Simulation summary

* BaSrTi2O6 [Fm-3m]: PBEsol mean atomic volume 12.2 Å^3/atom
* rhombohedral LaAlO3, +2% biaxial strain in the (11-20) plane: LDA average electron effective mass 0.56 m0
* Zn2SeS [P6_3mc]: MS2 computed min. direct gap 1.884 eV
* CdI2, nanosheet: SCAN E_vac − E_VBM 6.58 eV
* CuPt-ordered GaAlAs2, +3% uniaxial strain along [1-100]: SCAN mean atomic volume 23.1 Å^3/atom
* rock-salt HfC [Fm-3m], +2% biaxial strain in the (001) plane, other dimensions held: PBEsol nearest-neighbor distance averaged over all atoms 2.302 Å, shortest C–X distance (X in the first shell) 2.302 Å, maximum first-shell bond length around carbon 2.349 Å
* WMo3Te8 [Imm2], +2% biaxial strain in the (010) plane: rev-vdW-DF2 mean atomic volume 26.1 Å^3/atom
* MgZnO2 [P3m1], +2% uniaxial strain along [0001]: PBEsol mean transverse normal strain -0.614 %
* In [Im-3m], started as bcc: PBEsol average DOS within approximately ±0.2 eV of the Fermi level 0.454 states/eV per atom, ⟨vF⟩ 15.36 10⁵ m/s, elastic tensor component C11 42.16 GPa, elastic tensor component C12 44.98 GPa, elastic tensor component C44 12.10 GPa
* Cu2CdSnO4 [P-3m1], at 1 GPa: PBE+D3(BJ) mean atomic volume 12.7 Å^3/atom
* ScNbSn4 [F222], +3% biaxial strain in the (010) plane: r²SCAN average DOS within approximately ±0.2 eV of the Fermi level 0.439 states/eV per atom
* Sn5Si9 [Imm2]: MACE-MPA-0 (machine-learned potential) minimum optical phonon frequency ω_min at the Γ point (imaginary modes negative) 17.47 cm⁻¹